Simulation summary

rocksalt scandium monosulfide; r2SCAN+rVV10; formation energy -2.15 eV per atom; vs lab value: formation enthalpy = -413 kJ/mol, or -2.14 eV/atom (NaCl type, 298 K)
Na2Ti3O7 (sodium trititanate) in P2_1/m; r2SCAN, on the structure from r2SCANh; ion-clamped dielectric constant from the r2SCAN meta-GGA 4.16